UNaBr<sub>6</sub> (space group C2, No. 5) by HSE06 → maximum magnitude of the atomic-sphere moment μ(U) 1.16 μ_B
RhFeSr<sub>3</sub>O<sub>6</sub> (space group R-3c, No. 167) by HSE06 → maximum magnitude of the atomic-sphere moment μ(Fe) 4.01 μ_B, maximum magnitude of the atomic-sphere moment μ(O) 0.12 μ_B